Computed values

- Ir<sub>2</sub>RbCs<sub>3</sub>Cl<sub>2</sub>Br<sub>10</sub> (No. 25), at a pressure of 2 GPa: DFT-PBEsol density of states within about 0.4 eV of the Fermi level 0.655 states/eV per atom